Computed values

Q: What does HSE06 ΔSCF on r²SCAN geometries give for an O atom (neighbours Zn at 1.99 Å (which has 4 O), In at 2.01 Å (5 O), In at 2.18 Å (6 O); 3.32 Å from the defect) at an O vacancy (charge 0; the missing O was bonded to 1 In and 3 Zn; nearest metals Zn at 1.6 Å, In at 1.7 Å, Zn at 1.8 Å, Zn at 2.8 Å and Zn at 3.3 Å) in amorphous InGaZnO4 (remark: not checked against measurements; a learned potential made the glass; includes a lasting rearrangement of the glass)?
A: The ΔBE(O 1s) relative to the O mean in the defect-free film is -0.56 eV.

Q: What does r²SCAN ΔSCF give for Si at the Al position in alpha-alumina (No. 167) (charge -1, atom: O with 1 Si at 1.72 Å and 3 Al at 1.94 to 2.06 Å, 1.7 Å from the defect) (remark: such values missed their lab check)?
A: The O 1s core-level shift relative to the perfect crystal is 0.24 eV, the initial-state term of ΔE$_B$(O 1s) (defective minus perfect crystal) is 0.57 eV and the screening contribution to the O 1s binding-energy shift with respect to the pristine crystal is -0.33 eV.

Task: estimate the r²SCAN ΔSCF result for a vacancy on the O sublattice in c-indium oxide (charge +2, atom: O with 4 In at 2.06 to 2.43 Å, 2.8 Å from the defect) (remark: such values missed their lab check).
Answer: O 1s core-level shift relative to the perfect crystal 0.86 eV, initial-state term of ΔE$_B$(O 1s) (defective minus perfect crystal) 0.99 eV and screening contribution to the O 1s binding-energy shift with respect to the pristine crystal -0.13 eV

Task: estimate the LAK ΔSCF on r²SCAN geometries result for an O atom (neighbours Ga at 1.90 Å (which has 5 O), Ga at 2.01 Å (5 O), In at 2.17 Å (6 O), Ga at 2.19 Å (5 O); 2.4 Å from the defect) at an O vacancy (charge +2; the missing O was bonded to 1 In and 2 Ga; nearest metals In at 2.1 Å, Ga at 2.3 Å, Ga at 2.5 Å, Ga at 2.6 Å and Ga at 3.5 Å) in In-Ga-Zn oxide (amorphous, 2:3:1 metal atomic ratio) (remark: not checked against measurements; a learned potential made the glass; without the cell's charged background, about 0.2 eV higher per unit of positive charge).
Answer: ΔBE(O 1s) relative to the O mean in the defect-free film 0.02 eV

Task: estimate the LAK ΔSCF on r²SCAN geometries result for an O atom (of a hydroxyl; neighbours Ga at 1.83 Å (which has 4 O), In at 2.16 Å (6 O); H at 0.979 Å; 0.98 Å from the defect) at interstitial H (charge -1; as a hydroxyl; nearest metals Ga at 2.3 Å, In at 2.6 Å, Ga at 2.7 Å, In at 3.0 Å and Ga at 3.5 Å) in amorphous In-Ga-O with In:Ga = 2:1 (remark: a learned potential made the glass; it may ionize in a larger cell; metals trap two of the electrons, and in HSE06 such forms are almost never as stable as charge +1; includes a lasting rearrangement of the glass; without the cell's charged background, about 0.2 eV higher per unit of positive charge).
Answer: ΔBE(O 1s) relative to the O mean in the defect-free film 2.20 eV

Task: estimate the LAK ΔSCF on r²SCAN geometries result for an O atom (neighbours In at 2.09 Å (which has 5 O), In at 2.11 Å (5 O), In at 2.15 Å (5 O); 1.93 Å from the defect) at an O vacancy (charge +2; the missing O was bonded to 4 In; nearest metals In at 2.1 Å, In at 2.4 Å, In at 2.5 Å, In at 2.6 Å and Zn at 3.7 Å) in amorphous In-Ga-Zn oxide (In:Ga:Zn = 5:1:3) (remark: not checked against measurements; a learned potential made the glass; without the cell's charged background, about 0.2 eV higher per unit of positive charge).
Answer: ΔBE(O 1s) relative to the O mean in the defect-free film 0.13 eV

Q: What does r²SCAN ΔSCF on HSE06 geometries give for an O atom (bonded to 1 H at 0.98 Å, 1 Zn at 1.99 Å and 1 In at 2.15 Å; bonded to the added H; 1.5 Å into the amorphous In3GaZn2O8 from the interface) at an O vacancy with added 2 H (charge +4; 2.0 Å into the amorphous In3GaZn2O8 from the interface) in a stack of amorphous Al2O3 on amorphous In3GaZn2O8 (remark: atoms' shifts narrowly missed their lab check; one small model of the interface; includes a wider rearrangement of the stack; the passivant doesn't stay bonded at the defect)?
A: The XPS binding-energy shift of O 1s from the same atom's defect-free value is 2.61 eV.

Task: estimate the r²SCAN ΔSCF result for an O atom (neighbours Ga at 1.89 Å (which has 4 O), Zn at 1.96 Å (4 O), Zn at 2.04 Å (4 O), Zn at 2.09 Å (5 O); 2.46 Å from the defect) at an O vacancy (charge +2; the missing O was bonded to 1 In and 3 Zn; nearest metals Zn at 2.0 Å, Zn at 2.3 Å, In at 2.4 Å, Zn at 2.6 Å and Zn at 3.3 Å) in In-Ga-Zn oxide (amorphous, 1:1:4 metal atomic ratio) (remark: not checked against measurements; a learned potential made the glass; without the cell's charged background, about 0.2 eV higher per unit of positive charge).
Answer: ΔBE(O 1s) relative to the O mean in the defect-free film 0.50 eV